DFT results

TiB (Pnma), +3% biaxial strain in the (100) plane by DFT (PBE) → longest distance from Ti to its first shell of neighbours 2.649 Å, strain normal to the (100) plane -1.363 %
Gd2TiN3 (Immm) by DFT (PBEsol) → longest distance from Ti to its first shell of neighbours 2.358 Å
orthorhombic TiZr2HfO8 (C222, No. 21), +2% biaxial strain in the (001) plane by r2SCAN meta-GGA → longest distance from Ti to its first shell of neighbours 2.046 Å, strain normal to the (001) plane -2.405 %
orthorhombic Al9Ta2Ti (Fmmm, No. 69), +0.5% biaxial strain in the (001) plane by DFT (PBEsol) → longest distance from Ti to its first shell of neighbours 2.872 Å, strain normal to the (001) plane -0.128 %
orthorhombic TiSiO4 (Cmmm, No. 65), -2.25% uniaxial strain along [100] by DFT (PBE) → longest distance from Ti to its first shell of neighbours 2.010 Å, mean transverse strain 0.413 %
TiNaSi2O6 pyroxene (C2/c, No. 15), +1.5% uniaxial strain along [100] by DFT (PBE) → longest distance from Ti to its first shell of neighbours 2.129 Å, mean transverse strain -0.369 %
monoclinic Ti8CN3 (P2/m, No. 10), at 6 GPa by r2SCAN meta-GGA → longest distance from Ti to its first shell of neighbours 2.082 Å, change in volume -2.680 %
orthorhombic AlCoTaTi (Pmmm, No. 47) by DFT (PBE) → longest distance from Ti to its first shell of neighbours 2.876 Å
triclinic Ti2HfZrO8 (P-1, No. 2) by DFT (PBE) → longest distance from Ti to its first shell of neighbours 2.040 Å
monoclinic Al6TaTi (C2/m, No. 12), +1% biaxial strain in the (001) plane by DFT (PBEsol) → longest distance from Ti to its first shell of neighbours 2.897 Å, strain normal to the (001) plane -0.592 %
orthorhombic VTiO4 (Cmmm, No. 65) by DFT (PBEsol) → longest distance from Ti to its first shell of neighbours 1.994 Å
orthorhombic ordered Zr0.5Ti0.5Si2 (Amm2, No. 38), -0.5% uniaxial strain along [010] by DFT (PBE) → longest distance from Ti to its first shell of neighbours 2.794 Å, mean transverse strain 0.143 %